YMoC₂ [Pnma], r2SCAN-relaxed structure, b < a < c | r2SCAN meta-GGA | product ρλ of resistivity and mean free path (constant mean free path, along a): 28.2 ×10⁻¹⁶ Ω m² | product ρλ of resistivity and mean free path (constant mean free path, along b): 16.7 ×10⁻¹⁶ Ω m² | product ρλ of resistivity and mean free path (constant mean free path, along c): 20.4 ×10⁻¹⁶ Ω m² | product ρλ of resistivity and mean free path (constant mean free path, from the conductivity's mean over directions): 20.8 ×10⁻¹⁶ Ω m²
Ru₃Al₂B₂ [Cmmm], r2SCAN cell and atomic positions, with b > a > c | DFT (PBEsol) | product ρλ of resistivity and mean free path (constant mean free path, along a): 13.1 ×10⁻¹⁶ Ω m² | product ρλ of resistivity and mean free path (constant mean free path, along b): 20.8 ×10⁻¹⁶ Ω m² | product ρλ of resistivity and mean free path (constant mean free path, along c): 11.8 ×10⁻¹⁶ Ω m² | product ρλ of resistivity and mean free path (constant mean free path, from the conductivity's mean over directions): 14.4 ×10⁻¹⁶ Ω m²
CsCl-type TiRh | DFT (PBEsol) (remark: not checked against measurements; the phonons aren't converged; the lattice has imaginary phonons at 295 K in one or more functionals) | product ρλ of resistivity and mean free path (constant mean free path): 5.25 ×10⁻¹⁶ Ω m²
YNi₂Si₂ [I4/mmm] | r2SCAN + SOC (remark: not checked against measurements) | product ρλ of resistivity and mean free path (constant mean free path, along a): 11.7 ×10⁻¹⁶ Ω m² | product ρλ of resistivity and mean free path (constant mean free path, along c): 8.50 ×10⁻¹⁶ Ω m² | product ρλ of resistivity and mean free path (constant mean free path, averaged over directions): 10.4 ×10⁻¹⁶ Ω m²
C40 TaSi₂ [P6₂22], structure optimized with r2SCAN | DFT (PBEsol) | product ρλ of resistivity and mean free path (constant mean free path, along a): 19.4 ×10⁻¹⁶ Ω m² | product ρλ of resistivity and mean free path (constant mean free path, along c): 20.1 ×10⁻¹⁶ Ω m² | product ρλ of resistivity and mean free path (constant mean free path, from the conductivity's mean over directions): 19.6 ×10⁻¹⁶ Ω m²
shandite-type Pd₃Pb₂Se₂, structure optimized with r2SCAN | r2SCAN + SOC | product ρλ of resistivity and mean free path (constant mean free path, along a): 42.4 ×10⁻¹⁶ Ω m² | product ρλ of resistivity and mean free path (constant mean free path, along c): 35.1 ×10⁻¹⁶ Ω m² | product ρλ of resistivity and mean free path (constant mean free path, from the conductivity's mean over directions): 39.6 ×10⁻¹⁶ Ω m²
CaZnPb [P63/mmc], r2SCAN structure | HSE06 hybrid DFT | product ρλ of resistivity and mean free path (constant mean free path, along a): 99.8 ×10⁻¹⁶ Ω m² | product ρλ of resistivity and mean free path (constant mean free path, along c): 395 ×10⁻¹⁶ Ω m² | product ρλ of resistivity and mean free path (constant mean free path, from the conductivity's mean over directions): 133 ×10⁻¹⁶ Ω m²
MoPt₂ [Immm] | r2SCAN + SOC (remark: not checked against measurements; the lattice has imaginary phonons at 295 K in one or more functionals) | product ρλ of resistivity and mean free path (constant mean free path, along a): 5.21 ×10⁻¹⁶ Ω m² | product ρλ of resistivity and mean free path (constant mean free path, along b): 11.6 ×10⁻¹⁶ Ω m² | product ρλ of resistivity and mean free path (constant mean free path, along c): 17.6 ×10⁻¹⁶ Ω m² | product ρλ of resistivity and mean free path (constant mean free path, averaged over directions): 8.95 ×10⁻¹⁶ Ω m²
Mg₂Tl [P6̄2m], structure optimized with r2SCAN | r2SCAN meta-GGA | product ρλ of resistivity and mean free path (constant mean free path, along a): 19.9 ×10⁻¹⁶ Ω m² | product ρλ of resistivity and mean free path (constant mean free path, along c): 11.3 ×10⁻¹⁶ Ω m² | product ρλ of resistivity and mean free path (constant mean free path, from the conductivity's mean over directions): 15.9 ×10⁻¹⁶ Ω m²
delafossite CoPdO₂, structure optimized with r2SCAN | LAK | product ρλ of resistivity and mean free path (constant mean free path, along a): 15.7 ×10⁻¹⁶ Ω m² | product ρλ of resistivity and mean free path (constant mean free path, along c): 3190 ×10⁻¹⁶ Ω m² | product ρλ of resistivity and mean free path (constant mean free path, from the conductivity's mean over directions): 23.5 ×10⁻¹⁶ Ω m²
Pt3In7 [Im-3m], r2SCAN structure | HSE06 hybrid DFT | product ρλ of resistivity and mean free path (constant mean free path): 21.1 ×10⁻¹⁶ Ω m²
C14 CaMg₂, structure optimized with r2SCAN | DFT (PBEsol) | product ρλ of resistivity and mean free path (constant mean free path, along a): 16.1 ×10⁻¹⁶ Ω m² | product ρλ of resistivity and mean free path (constant mean free path, along c): 13.8 ×10⁻¹⁶ Ω m² | product ρλ of resistivity and mean free path (constant mean free path, from the conductivity's mean over directions): 15.3 ×10⁻¹⁶ Ω m²
ScRuGe [P6̄2m], structure optimized with r2SCAN | r2SCAN + SOC | product ρλ of resistivity and mean free path (constant mean free path, along a): 494 ×10⁻¹⁶ Ω m² | product ρλ of resistivity and mean free path (constant mean free path, along c): 9.51 ×10⁻¹⁶ Ω m² | product ρλ of resistivity and mean free path (constant mean free path, from the conductivity's mean over directions): 27.5 ×10⁻¹⁶ Ω m²
ScSn₂ [I4₁/amd], structure optimized with r2SCAN | HSE06 hybrid DFT | product ρλ of resistivity and mean free path (constant mean free path, along a): 13.1 ×10⁻¹⁶ Ω m² | product ρλ of resistivity and mean free path (constant mean free path, along c): 33.1 ×10⁻¹⁶ Ω m² | product ρλ of resistivity and mean free path (constant mean free path, from the conductivity's mean over directions): 16.4 ×10⁻¹⁶ Ω m²
Ba₂Pd [Pnma], r2SCAN-relaxed structure, b < a < c | r2SCAN meta-GGA | product ρλ of resistivity and mean free path (constant mean free path, along a): 25.5 ×10⁻¹⁶ Ω m² | product ρλ of resistivity and mean free path (constant mean free path, along b): 29.3 ×10⁻¹⁶ Ω m² | product ρλ of resistivity and mean free path (constant mean free path, along c): 60.9 ×10⁻¹⁶ Ω m² | product ρλ of resistivity and mean free path (constant mean free path, from the conductivity's mean over directions): 33.4 ×10⁻¹⁶ Ω m²
rutile-type IrO₂, structure optimized with r2SCAN | DFT (PBEsol) | product ρλ of resistivity and mean free path (constant mean free path, along a): 10.7 ×10⁻¹⁶ Ω m² | product ρλ of resistivity and mean free path (constant mean free path, along c): 15.5 ×10⁻¹⁶ Ω m² | product ρλ of resistivity and mean free path (constant mean free path, from the conductivity's mean over directions): 11.9 ×10⁻¹⁶ Ω m²
Hf₂Pd₂In [P4/mbm], structure optimized with r2SCAN | LAK | product ρλ of resistivity and mean free path (constant mean free path, along a): 34.0 ×10⁻¹⁶ Ω m² | product ρλ of resistivity and mean free path (constant mean free path, along c): 8.00 ×10⁻¹⁶ Ω m² | product ρλ of resistivity and mean free path (constant mean free path, from the conductivity's mean over directions): 16.3 ×10⁻¹⁶ Ω m²
Pd₅InSe [P4/mmm], structure optimized with r2SCAN | HSE06 hybrid DFT | product ρλ of resistivity and mean free path (constant mean free path, along a): 21.5 ×10⁻¹⁶ Ω m² | product ρλ of resistivity and mean free path (constant mean free path, along c): 23.5 ×10⁻¹⁶ Ω m² | product ρλ of resistivity and mean free path (constant mean free path, from the conductivity's mean over directions): 22.1 ×10⁻¹⁶ Ω m²
NbPt₃ [P2₁/m], r²SCAN geometry, a < b < c setting | LAK | product ρλ of resistivity and mean free path (constant mean free path, from the conductivity's mean over directions): 24.3 ×10⁻¹⁶ Ω m²
SrIrIn₂ [Cmcm], r²SCAN meta-GGA geometry, axes labelled b, c, a from longest to shortest | r2SCAN + SOC | product ρλ of resistivity and mean free path (constant mean free path, along a): 13.7 ×10⁻¹⁶ Ω m² | product ρλ of resistivity and mean free path (constant mean free path, along b): 39.9 ×10⁻¹⁶ Ω m² | product ρλ of resistivity and mean free path (constant mean free path, along c): 16.1 ×10⁻¹⁶ Ω m² | product ρλ of resistivity and mean free path (constant mean free path, from the conductivity's mean over directions): 18.7 ×10⁻¹⁶ Ω m²
WAlB [Cmcm] | r2SCAN + SOC (remark: not checked against measurements) | product ρλ of resistivity and mean free path (constant mean free path, along a): 15.8 ×10⁻¹⁶ Ω m² | product ρλ of resistivity and mean free path (constant mean free path, along b): 60.0 ×10⁻¹⁶ Ω m² | product ρλ of resistivity and mean free path (constant mean free path, along c): 27.0 ×10⁻¹⁶ Ω m² | product ρλ of resistivity and mean free path (constant mean free path, averaged over directions): 25.7 ×10⁻¹⁶ Ω m²
BaAl2Si2 [Cmcm], r2SCAN structure, axes a < c < b | DFT (PBEsol) | product ρλ of resistivity and mean free path (constant mean free path, along a): 37.2 ×10⁻¹⁶ Ω m² | product ρλ of resistivity and mean free path (constant mean free path, along b): 49.8 ×10⁻¹⁶ Ω m² | product ρλ of resistivity and mean free path (constant mean free path, along c): 58.2 ×10⁻¹⁶ Ω m² | product ρλ of resistivity and mean free path (constant mean free path, from the conductivity's mean over directions): 46.8 ×10⁻¹⁶ Ω m²
YNiSn [Pnma], r2SCAN-relaxed structure, b < a < c | HSE06 hybrid DFT | product ρλ of resistivity and mean free path (constant mean free path, along a): 20.6 ×10⁻¹⁶ Ω m² | product ρλ of resistivity and mean free path (constant mean free path, along b): 12.2 ×10⁻¹⁶ Ω m² | product ρλ of resistivity and mean free path (constant mean free path, along c): 24.9 ×10⁻¹⁶ Ω m² | product ρλ of resistivity and mean free path (constant mean free path, from the conductivity's mean over directions): 17.6 ×10⁻¹⁶ Ω m²
TiAl₂ [I4₁/amd], structure optimized with r2SCAN | r2SCAN meta-GGA | product ρλ of resistivity and mean free path (constant mean free path, along a): 17.2 ×10⁻¹⁶ Ω m² | product ρλ of resistivity and mean free path (constant mean free path, along c): 35.6 ×10⁻¹⁶ Ω m² | product ρλ of resistivity and mean free path (constant mean free path, from the conductivity's mean over directions): 20.8 ×10⁻¹⁶ Ω m²